With ωB97M-V//ωB97X-D3(BJ), we obtain for the gas-phase dissociative electron attachment e⁻ + SiCl3(dmae) → SiCl3⁻ + dmae (dmae: 2-dimethylaminoethoxo) (remark: not checked against measurements) a thermodynamic threshold energy at 0 K of 2.10 eV.

Calculations on ML NbOCl2 (structure type: NbOI2) (at +2% strain along the metal-oxygen chain axis with the other axis held, uniform polarization reversal at fixed lattice) with DFT (PBEsol) (remark: not checked against measurements) yield a switching barrier of 79.59 meV per 8-atom cell.

With PBEsol + transition-state theory with r2SCAN vibrations, we obtain for Ta on Si's site paired with one Si vacancy in TaSi2 in P6222 (remark: the same calculation in r2SCAN missed its lab check on diffusion in compounds) a lg D of the defect itself, ⊥ c, 300 °C, D in cm² s⁻¹ of -22.2.

Calculations on a 5-layer stack of WS2 in AbA CaC AbA BaB AbA stacking (sites lettered from the bottom, anions in capitals) with r2SCAN+rVV10 (remark: not checked against measurements) yield an E_CBM at wave vector 0.53 × ΓK w.r.t. the vacuum above the top surface of -4.095 eV, a projected weight of the lowest-energy conduction band state on layer 1 from the bottom of 8 %, a projected weight of the lowest-energy conduction band state on layer 2 from the bottom of 27 %, a projected weight of the lowest-energy conduction band state on layer 3 from the bottom of 30 %, a projected weight of the lowest-energy conduction band state on layer 4 from the bottom of 26 % and a projected weight of the lowest-energy conduction band state on layer 5 from the bottom of 9 %.

With HSE06 on r2SCAN geometries, we obtain for Fe_Ga at a c-type screw threading dislocation in Ga1 N1 in P6_3mc, #186 (pure screw, b = [0001] along its own line, minimum-energy core found, single defect in a cell 10.4 Å long along the line) (remark: the same calculation in r2SCAN missed its lab check in Si) a dislocation binding energy for a Fermi level 1.36 eV above the valence band maximum, positive if attractive of 1.30 eV and a dislocation binding energy for a Fermi level 3.07 eV above the valence band maximum, positive if attractive of 1.30 eV.

Calculations on a Zn atom (bonded to 4 O; 3.91 Å from the defect) at an O vacancy (charge 0; the missing O was bonded to 2 In and 2 Zn; nearest metals Zn at 1.8 Å, In at 1.9 Å, Zn at 2.2 Å, In at 2.5 Å and In at 2.9 Å) in amorphous In-Ga-Zn-O (In:Ga:Zn = 2:1:2) with r2SCAN meta-GGA (remark: not checked against measurements; a learned potential made the glass; it may ionize in a larger cell; with the core hole its sign may differ) yield a Zn 1s XPS binding energy shift (initial-state approximation) referenced to the mean of all Zn sites in the defect-free film of 0.49 eV and a Zn 1s binding energy shift in the initial-state approximation, relative to the same atom without the defect of 0.00 eV.

Calculations on B1 MgO with 1 substitutional Be on the Mg sublattice per 16-formula-unit supercell (pseudomorphic (111) layer on NbN, Cm symmetry) with DFT (PBEsol) (remark: not checked against measurements) yield a calculated band-gap energy of 3.66 eV.

Calculations on Al2 O3 in R-3c, #167 (corundum-type, [2-1-13] tensile loading, remaining stresses kept at zero) with HSE06 on r2SCAN geometries (remark: the same calculation in r2SCAN missed its lab check) yield an estimated ideal tensile strength σ_ideal at the r2SCAN peak-stress strain of 26.1 GPa.